1L MoSSe (Se-Mo-S, Se side down) on 1L WSe2 in the AbA BcB configuration, stacking listed bottom to top, anions in uppercase, layers strained to a common in-plane lattice constant by r2SCAN+rVV10 (remark: not checked against measurements) → d_int (distance between the layers' facing atomic planes) 3.296 Å, change in electrostatic potential from the bottom vacuum to the top vacuum -803.5 mV, rigid-layer shear mode frequency 15.7 cm^-1, rigid-layer breathing mode frequency 27.9 cm^-1, net number of electrons transferred per unit area from the lower layer to the upper layer 2.15 ×10¹² cm⁻²
bilayer of PtSSe (S-Pt-Se from the bottom) on H-MoTe2 in AbA BcA stacking, stacking listed bottom to top, anions in uppercase, layers strained to a common in-plane lattice constant by rev-vdW-DF2 (remark: not checked against measurements; sensitive to the choice of valence shells) → d_int (distance between the layers' facing atomic planes) 2.943 Å
α-In2Se3/α-In2Se3 bilayer (top layer fourfold side up, bottom layer fourfold side down, stacking AbBcA BaCcB), 2 GPa out-of-plane compression, bottom-to-top site notation, anions capitalized by optB86b-vdW (remark: not checked against measurements; a layer's own planes slip at some shifts, so it may keep its form only by symmetry; sensitive to the choice of valence shells) → d_int (distance between the layers' facing atomic planes) 2.651 Å
bilayer of α-In2Se3-type Ga2Se3 (fourfold side down) in AbBcA BaAcB stacking, stacking listed bottom to top, anions in uppercase by r2SCAN+rVV10 → d_int (distance between the layers' facing atomic planes) 3.276 Å, rigid-layer shear mode frequency 12.0 cm^-1, rigid-layer breathing mode frequency 22.1 cm^-1
bilayer 3R-MoSe2 with stacking sequence AbA-BcB from bottom to top, biaxial strain ε = -1%, site order: bottom to top, uppercase = anion by r2SCAN+rVV10 (remark: not checked against measurements) → d_int (distance between the layers' facing atomic planes) 3.270 Å, change in electrostatic potential from the bottom vacuum to the top vacuum -45.6 mV, rigid-layer shear mode frequency 16.2 cm^-1, rigid-layer breathing mode frequency 28.6 cm^-1, energy splitting of the two highest occupied bands at K 49 meV, change in average atomic-site electrostatic potential from the bottom layer to the top layer -43.5 mV
antiparallel bilayer HfSe2 with AbC AcB stacking, 4 GPa out-of-plane compression, bottom-to-top site notation, anions capitalized by rev-vdW-DF2 (remark: not checked against measurements; sensitive to the choice of valence shells) → d_int (distance between the layers' facing atomic planes) 2.748 Å
parallel-stacked BN bilayer with the top-layer anions directly above the bottom-layer cations, 0.5 GPa out-of-plane compression, bottom-to-top site notation, anions capitalized by rev-vdW-DF2 (remark: not checked against measurements; sensitive to the choice of valence shells) → d_int (distance between the layers' facing atomic planes) 3.237 Å
AcBbA BcCaB-stacked bilayer Ga2S3 (α-In2Se3 structure) with the tetrahedral sides facing each other, stacking listed bottom to top, anions in uppercase by rev-vdW-DF2 (remark: not checked against measurements; sensitive to the choice of valence shells) → d_int (distance between the layers' facing atomic planes) 3.129 Å
bilayer of H-MoSTe (S-Mo-Te from the bottom) on MoSe2 in AbA BcB stacking, stacking listed bottom to top, anions in uppercase, layers strained to a common in-plane lattice constant by DFT (LDA) (remark: not checked against measurements) → d_int (distance between the layers' facing atomic planes) 2.858 Å, change in electrostatic potential from the bottom vacuum to the top vacuum 1221.8 mV, rigid-layer shear mode frequency 22.6 cm^-1, rigid-layer breathing mode frequency 32.9 cm^-1
2L InSe in the parallel AbbA BccB structure, biaxial strain ε = +4%, site order: bottom to top, uppercase = anion by DFT (LDA) (remark: not checked against measurements) → d_int (distance between the layers' facing atomic planes) 2.761 Å, change in electrostatic potential from the bottom vacuum to the top vacuum 25.3 mV, rigid-layer shear mode frequency 16.4 cm^-1, rigid-layer breathing mode frequency 26.5 cm^-1, change in average atomic-site electrostatic potential from the bottom layer to the top layer 20.8 mV
an antiparallel bilayer of PtSe2 on SnS2 in AbC AcB stacking, sites lettered from the bottom, anions in capitals, strained to a common lattice by r2SCAN+rVV10 (remark: not checked against measurements) → d_int (distance between the layers' facing atomic planes) 3.074 Å, change in electrostatic potential from the bottom vacuum to the top vacuum 41.3 mV, rigid-layer shear mode frequency 17.0 cm^-1, rigid-layer breathing mode frequency 28.8 cm^-1, net number of electrons transferred per unit area from the lower layer to the upper layer -2.16 ×10¹² cm⁻²
bilayer 3R-WS2 with stacking sequence AbA-BcB from bottom to top, biaxial strain ε = +2%, site order: bottom to top, uppercase = anion by optB86b-vdW (remark: not checked against measurements; sensitive to the choice of valence shells) → d_int (distance between the layers' facing atomic planes) 3.041 Å
AbC AcB structure of the antiparallel (AP) bilayer with PtSe2 above HfSe2, stacking listed bottom to top, anions in uppercase, layers strained to a common in-plane lattice constant by DFT (LDA) (remark: not checked against measurements) → d_int (distance between the layers' facing atomic planes) 2.879 Å, change in electrostatic potential from the bottom vacuum to the top vacuum -29.6 mV, rigid-layer shear mode frequency 15.3 cm^-1, rigid-layer breathing mode frequency 30.2 cm^-1
SeWS/SWSe bilayer of Janus WSSe in the AbA BcB configuration, stacking listed bottom to top, anions in uppercase by r2SCAN+rVV10 (remark: not checked against measurements) → d_int (distance between the layers' facing atomic planes) 3.098 Å, change in electrostatic potential from the bottom vacuum to the top vacuum -63.3 mV, rigid-layer shear mode frequency 15.6 cm^-1, rigid-layer breathing mode frequency 27.0 cm^-1, energy splitting of the two highest occupied bands at K 67 meV, change in average atomic-site electrostatic potential from the bottom layer to the top layer -62.7 mV
antiparallel bilayer HfS2 with AbC AcB stacking, stacking listed bottom to top, anions in uppercase by rev-vdW-DF2 (remark: not checked against measurements; sensitive to the choice of valence shells) → d_int (distance between the layers' facing atomic planes) 3.020 Å
parallel bilayer of CdI2-type ZnCl2 on H-MoTe2 in AbA BcA stacking, stacking listed bottom to top, anions in uppercase, layers strained to a common in-plane lattice constant by optB86b-vdW (remark: not checked against measurements; sensitive to the choice of valence shells) → d_int (distance between the layers' facing atomic planes) 3.356 Å